DFT results

compound	space group	system	theory	remark	mean electron mass [m_e]
ordered Al0.5In0.5GaS3	R3, #146	+5.4% [0001]/[1-100] shear strain	PBEsol	-	0.12
magnesium lutetium oxide (MgLu2O4)	I4/mmm, #139	keeping the MgLa2O4 lattice	r2SCAN	-	0.32
Cu3NbSe2S2	Cmm2, #35	under biaxial strain of +0.5% in the (001) plane	LDA	doubtful	1.08
scandium cadmium indium oxide (ScCdInO4)	R3m, #160	-	PBE	-	0.24